First-principles data

We ran DFT (r2SCAN) on an O vacancy with added H near the interface of amorphous Al2O3 on amorphous In3GaZn2O8 (1.3 Å into the amorphous Al2O3 from interface 1) (remark: one site in one model; the defect moves or rebonds away from this site; a lower state of another sort isn't counted; a lower structure may be missing; the passivant doesn't stay bonded at the defect; binding against interstitial H probably comes from the glass's unlike sites, not an attraction; includes a wider rearrangement of the stack; not checked against measurements) and found that its binding energy (positive if bound) relative to interstitial H 5.8 Å into the amorphous Al2O3, Fermi level at mid-gap of amorphous In3GaZn2O8 is 0.70 eV.